First-principles data

| formula | symmetry | method | remark | result |
|---|---|---|---|---|
| NaLu2NbO6 | R3, no. 146 | PBEsol | doubtful | mh* (harmonic average over directions) 4.439 m_e |
| Mg4ZnS5 | R3m | r2SCAN | - | mh* (harmonic average over directions) 0.679 m_e |
| Sn3SiO8 | R-3, no. 148 | HLE17 | doubtful | mh* (harmonic average over directions) 2.990 m_e |
| BaSr5O6 | P-62m, no. 189 | r2SCAN+D3(BJ) | - | mh* (harmonic average over directions) 0.869 m_e; maximum zone-centre vibrational frequency of the computational cell 480.3 1/cm; mixing energy relative to BaO and SrO in the P63/mmc structure 12.92 meV per atom |
| KLaSeTe | R3m, no. 160 | mBJ | - | mh* (harmonic average over directions) 0.859 m_e |
| SrCa4CdS6 | C2/m, no. 12 | TASK | - | mh* (harmonic average over directions) 0.734 m_e |
| KPbIrH6 | F-43m, no. 216 | PBEsol | doubtful | mh* (harmonic average over directions) 1.159 m_e |
| Ti2Pt2GeSn | R3m, no. 160 | PBEsol | - | mh* (harmonic average over directions) 0.723 m_e; Hill-averaged shear modulus GH 62.30 GPa; Hill Young's modulus EH 165.3 GPa; c11 250.2 GPa; c12 116.7 GPa |
| LuIn3GaN5 | R3m | PBEsol | doubtful: the gap is so narrow that the bands may be inverted | mh* (harmonic average over directions) 0.478 m_e |
| Li2Al2SSe3 | C2 | r2SCAN+D3(BJ)-ATM | - | mh* (harmonic average over directions) 0.665 m_e |
| Ba3SrAu2O4Cl2 | Cm, no. 8 | PBEsol | - | mh* (harmonic average over directions) 4.751 m_e; Hill-averaged shear modulus GH 14.84 GPa; Hill Young's modulus EH 40.37 GPa; Poisson's ratio (Hill) 0.360; longitudinal wave velocity of the polycrystalline aggregate 3.402 km/s |
| Zr2TiSe3H3I3 | Cm, no. 8 | rVV10 | - | mh* (harmonic average over directions) 1.181 m_e; Hill-averaged shear modulus GH 22.87 GPa; Hill Young's modulus EH 58.21 GPa; maximum zone-centre vibrational frequency of the computational cell 1053 1/cm; mixing energy relative to ZrSeHI and TiSeHI in the R3m structure 8.794 meV per atom; Poisson's ratio (Hill) 0.272 |
| Ga5Sb3Se3 | Pmm2 | HLE17 | - | mh* (harmonic average over directions) 0.145 m_e |
| NaLi2AgI4 | I-42m, no. 121 | PBEsol | - | mh* (harmonic average over directions) 0.983 m_e; Hill-averaged shear modulus GH 3.54 GPa; Hill Young's modulus EH 9.92 GPa; c11 20.31 GPa; c12 14.92 GPa |
| PbBi2SnO6 | R3 | PBEsol | - | mh* (harmonic average over directions) 1.348 m_e |
| MgB2GeO6 | R-3, no. 148 | PBEsol | - | mh* (harmonic average over directions) 1.409 m_e; Hill-averaged shear modulus GH 98.18 GPa; Hill Young's modulus EH 244.0 GPa; c11 387.9 GPa; c12 108.7 GPa |
| HfZrTiO6 | P3m1, no. 156 | r2SCAN+rVV10 | - | mh* (harmonic average over directions) 3.535 m_e |
| Mg3Cd2ZnO6 | Amm2 | mTASK | - | mh* (harmonic average over directions) 1.970 m_e |
| In2Ga2SSe3 | Cm, no. 8 | r2SCAN+D3(BJ)-ATM+SOC | - | mh* (harmonic average over directions) 0.312 m_e |
| W3MoO8 | Pmm2, no. 25 | r2SCAN+D3(BJ) | - | mh* (harmonic average over directions) 0.491 m_e; maximum zone-centre vibrational frequency of the computational cell 740.5 1/cm |
| TiRhP | F-43m | HLE17 | - | mh* (harmonic average over directions) 0.654 m_e |
| Al4SeS5 | P1, no. 1 | SOGGA | - | mh* (harmonic average over directions) 1.345 m_e; maximum zone-centre vibrational frequency of the computational cell 498.7 1/cm; mixing energy relative to Al2Se3 and Al2S3 in the Cc structure 3.047 meV per atom |
| BaPdO3 | P63mc, no. 186 | r2SCAN | doubtful | mh* (harmonic average over directions) 3.204 m_e |
| AlGaNb2O8 | Cm, no. 8 | vdW-DF-cx+U | doubtful | mh* (harmonic average over directions) 2.602 m_e |